Calculations on a 2D slab of TiSSe (at the lattice parameters of MoSSe) with PBEsol yield a density of states within about 0.2 eV of the Fermi level of 0.437 states/eV per atom.

Calculations on IrRhCo₂ (Cm, No. 8) with TPSS yield a density of states within about 0.2 eV of the Fermi level of 1.417 states/eV per atom, a mean Fermi velocity of 3.006 10⁵ m/s, a spin polarisation near the Fermi level of -4.39 % and a largest spin moment on one atom of 1.353 μB.

With PBE, we obtain for CoIrGeSi (Pmn2₁, No. 31) a density of states within about 0.2 eV of the Fermi level of 0.684 states/eV per atom.

With PBE, we obtain for CsTlBr3 (Pm-3m) a density of states within about 0.2 eV of the Fermi level of 0.241 states/eV per atom, a shear modulus (Hill average) of 6.12 GPa, a Young's modulus (Hill average) of 16.48 GPa, an elastic constant C11 of 27.90 GPa, an elastic constant C12 of 12.87 GPa and an elastic constant C44 of 5.33 GPa.

With PBEsol, we obtain for a 2D slab of CoTiO₂Br₂ (uniaxial ΔL/L0 = +2% along the in-plane direction orthogonal to a shortest lattice vector) a density of states within about 0.2 eV of the Fermi level of 0.471 states/eV per atom, a spin polarisation near the Fermi level of -74.95 %, a largest spin moment on one atom of 2.384 μB, an energy relative to the unstrained cell of 3.145 meV/atom and a uniaxial stress, positive in tension of 2.327 N/m.

Calculations on Na2Cl3 (R-3c) with LDA yield a density of states within about 0.2 eV of the Fermi level of 0.773 states/eV per atom.

In the lab, Mn3Ga (I4/mmm) shows an ordered moment of 3.29 μB (D0_22, for Mn, 2b site, total magnitude, tilted 21 deg from c-axis, neutron diffraction). With PBE, we obtain for D022 Mn₃Ga a density of states within about 0.2 eV of the Fermi level of 0.824 states/eV per atom, a mean Fermi velocity of 2.900 10⁵ m/s, a spin polarisation near the Fermi level of -50.59 % and a largest spin moment on one atom of 2.646 μB.

With PBEsol, we obtain for Zr2TiPtSi4 (Pm) (-2% biaxial strain in the (001) plane) (remark: doubtful: the average over energy may be far from the value at the Fermi level itself, and can even change the other way) a density of states within about 0.2 eV of the Fermi level of 0.460 states/eV per atom.

With PBE, we obtain for SrFeRu₂O₆ (Fm3̄m, No. 225) (remark: doubtful) a density of states within about 0.2 eV of the Fermi level of 1.690 states/eV per atom.

Calculations on FeAl₂B₆ (C2/m, No. 12) with r2SCAN yield a density of states within about 0.2 eV of the Fermi level of 0.163 states/eV per atom, a spin polarisation near the Fermi level of -4.76 % and a largest spin moment on one atom of 2.502 μB.

Calculations on LaNi₂P₂ (I4/mmm, No. 139) (-2% [110] uniaxial strain) with PBE yield a density of states within about 0.2 eV of the Fermi level of 0.403 states/eV per atom, an energy relative to the unstrained cell of 3.374 meV/atom and a uniaxial stress, positive in tension of -3.483 GPa.

Calculations on LiAl (Fd-3m) (on the lattice of LiIn) with PBEsol yield a density of states within about 0.2 eV of the Fermi level of 0.229 states/eV per atom and a mean Fermi velocity of 5.847 10⁵ m/s.

With LDA (VWN), we obtain for HfSb (Pm3̄m, No. 221) a density of states within about 0.2 eV of the Fermi level of 1.030 states/eV per atom and a mean Fermi velocity of 4.554 10⁵ m/s.

With PBE, we obtain for AlB2-type ZrB₂ (P6/mmm, No. 191) a density of states within about 0.2 eV of the Fermi level of 0.105 states/eV per atom, a Drude plasma energy (mean over directions) of 4.360 eV, a Drude plasma energy (in the basal plane) of 4.426 eV, a Drude plasma energy (along c) of 4.225 eV, a resistivity times mean free path, ρλ (mean over directions) of 23.46 10⁻¹⁶ Ω m² and a resistivity times mean free path, ρλ (in the basal plane) of 22.71 10⁻¹⁶ Ω m².

With LAK, we obtain for V₂W₃ (C2/m, No. 12) (+1.2% [001] uniaxial strain) a density of states within about 0.2 eV of the Fermi level of 0.635 states/eV per atom.

Calculations on WMoCuAl5 (P4/mmm) (+2.25% shear strain between [110] and [001]) with LDA yield a density of states within about 0.2 eV of the Fermi level of 0.119 states/eV per atom.

With TPSS, we obtain for PdAu (R3̄m, No. 166) (+3.6% biaxial strain parallel to (101̄0)) a density of states within about 0.2 eV of the Fermi level of 0.623 states/eV per atom and a mean Fermi velocity of 5.297 10⁵ m/s.

Calculations on hexagonal Pt₂Si (+2.4% biaxial strain parallel to (0001)) with WC yield a density of states within about 0.2 eV of the Fermi level of 0.193 states/eV per atom.

With PBEsol, we obtain for Ta2VTiSi4 (Pmm2) (+4.5% shear strain between [010] and [001]) a density of states within about 0.2 eV of the Fermi level of 0.473 states/eV per atom, an energy relative to the unstrained cell of 12.31 meV/atom and a shear stress of 5.928 GPa.

Calculations on CdZnO2 (P-6m2) with PBE yield a density of states within about 0.2 eV of the Fermi level of 0.020 states/eV per atom.

Calculations on MoReTe4 (P-6m2) (at 0.5 GPa) with r2SCAN yield a density of states within about 0.2 eV of the Fermi level of 0.323 states/eV per atom, a spin polarisation near the Fermi level of 78.34 % and a largest spin moment on one atom of 0.861 μB.

Calculations on Co₂Pd (I4/mmm, No. 139) with PBE yield a density of states within about 0.2 eV of the Fermi level of 0.925 states/eV per atom, a mean Fermi velocity of 3.532 10⁵ m/s, a spin polarisation near the Fermi level of -63.82 %, a largest spin moment on one atom of 1.760 μB, a Drude plasma energy (mean over directions) of 6.188 eV and a Drude plasma energy (in the basal plane) of 6.582 eV.

With PBEsol, we obtain for Ti₃MoN₂ (Imm2, No. 44) (-2% biaxial strain parallel to (100)) (remark: doubtful: the average over energy may be far from the value at the Fermi level itself, and can even change the other way) a density of states within about 0.2 eV of the Fermi level of 0.653 states/eV per atom.

Calculations on TiRh (Pm3̄m, No. 221) (at the lattice parameters of FeRh) with optB88-vdW yield a density of states within about 0.2 eV of the Fermi level of 1.345 states/eV per atom and a mean Fermi velocity of 3.605 10⁵ m/s.

With PBE, we obtain for TaWMo₂As₄ (P6̄m2, No. 187) a density of states within about 0.2 eV of the Fermi level of 1.054 states/eV per atom.

Calculations on Ge2SbAuTe5 (P3m1) (-2% biaxial strain in the (0001) plane) with PBE yield a density of states within about 0.2 eV of the Fermi level of 0.623 states/eV per atom, an energy relative to the unstrained cell of 4.230 meV/atom and a mean in-plane stress, positive in tension of -1.208 GPa.

With PW91, we obtain for CoCuIn2 (P-6m2) (at 3 GPa) a density of states within about 0.2 eV of the Fermi level of 0.691 states/eV per atom.

Calculations on RhCo₂Ni (Pmm2, No. 25) (-2.4% [010] uniaxial strain) with PBE yield a density of states within about 0.2 eV of the Fermi level of 1.011 states/eV per atom, a spin polarisation near the Fermi level of -38.26 %, a largest spin moment on one atom of 1.816 μB, an energy relative to the unstrained cell of 7.159 meV/atom and a uniaxial stress, positive in tension of -7.835 GPa.

With PBE, we obtain for a 2D slab of ordered SnS₀.₅Se₁.₅ (at the lattice parameters of Mo₂SSe₃) (remark: doubtful) a density of states within about 0.2 eV of the Fermi level of 0.331 states/eV per atom.

Calculations on CrMn₃Zn₄ (P4/mmm, No. 123) with PBE (remark: not the ground state; doubtful) yield a density of states within about 0.2 eV of the Fermi level of 0.469 states/eV per atom and a spin polarisation near the Fermi level of -27.63 %.

Calculations on SrVBi2 (I4/mmm) (-1.5% biaxial strain in the (001) plane) with revPBE yield a density of states within about 0.2 eV of the Fermi level of 0.494 states/eV per atom, a spin polarisation near the Fermi level of 60.36 % and a largest spin moment on one atom of 2.869 μB.

Calculations on B2 AlRu (-1% [111] uniaxial strain) with PBEsol yield a density of states within about 0.2 eV of the Fermi level of 0.766 states/eV per atom, a mean Fermi velocity of 5.726 10⁵ m/s, an energy relative to the unstrained cell of 1.519 meV/atom and a uniaxial stress, positive in tension of -3.622 GPa.